triclinic magnesium orthosilicate (space group P1) was studied in DFT-r2SCAN, where its density ρ equals 2.64 g/cc, its decomposition energy ΔE_d (compound minus competing phases) equals 249 meV/atom and its crystal binding energy relative to isolated atoms equals 5.61 eV per atom. In the lab, Mg2SiO4 (forsterite, Pnma) shows a density of 3.224 g/cm³ (single crystal, 298 K).
Within r2SCAN+U, monoclinic Ti3WO8 (space group Pm) is found to have a density ρ of 5.83 g/cc and a decomposition energy ΔE_d (compound minus competing phases) of 27 meV/atom.
rhombohedral CaAg4O3 (space group R-3m) was studied in DFT-r2SCAN, where its average volume per atom equals 14.3 Å3/atom.
Within DFT-r2SCAN, tetragonal TiMo3Sn2 (space group P4/mbm) is found to have a magnetic moment of 0.00 Bohr magnetons per atom.
Na12Li3Nb4O16 (space group I-43m) was studied in DFT-r2SCAN, where its calculated minimum direct energy gap equals 0.28 eV.
Within DFT-r2SCAN, monoclinic lithium monophosphide (space group P21/c) is found to have an electronic part of the relative permittivity at the r²SCAN level of 9.19.
Within r2SCAN+U, orthorhombic NiGaF5 (space group Pnna) is found to have a formation energy from the elements of -2.61 eV per atom.
The (101) surface of LiSr4CuNi2N4 (space group Fmmm) (no spin) was studied in DFT-r2SCAN, where its surface energy σ equals 0.94 J/m^2.
Within r2SCAN+rVV10, monoclinic Bi2NiS5 (space group C2/m) is found to have a formation energy from the elements of -0.30 eV per atom.
Within DFT-HSE06, monoclinic BiNi2MoO4NF2 (space group Cm) is found to have a calculated minimum direct energy gap of 3.20 eV.
trigonal tantalum dinitride (space group P-3m1) was studied in DFT-r2SCAN, where its density ρ equals 10.87 g/cc, its decomposition energy ΔE_d (compound minus competing phases) equals 400 meV/atom and its crystal binding energy relative to isolated atoms equals 6.58 eV per atom.
orthorhombic V3BO (space group Cmcm) was studied in DFT-r2SCAN, where its density ρ equals 5.87 g/cc, its decomposition energy ΔE_d (compound minus competing phases) equals 121 meV/atom, its crystal binding energy relative to isolated atoms equals 5.80 eV per atom and its N(E_F) equals 0.33 per eV per atom.
hexagonal LaPd3 (space group P63/mmc) was studied in DFT-r2SCAN, where its K_0 equals 111 GPa.
tetragonal CaMn2Au4 (space group I4/mmm) was studied in DFT-r2SCAN, where its magnetic moment equals 0.00 Bohr magnetons per atom.
rutile molybdenum dioxide was studied in r2SCAN+U, where its density ρ equals 6.13 g/cc and its N(E_F) equals 0.095 per eV per atom. Experimentally, MoO2 (monoclinic, P21/c) has a density of 6.34 g/cm³.
Within r2SCAN+rVV10, Sn8SeS7 (space group R3) is found to have a G-modulus of 9 GPa and a Young's modulus of elasticity of 24 GPa.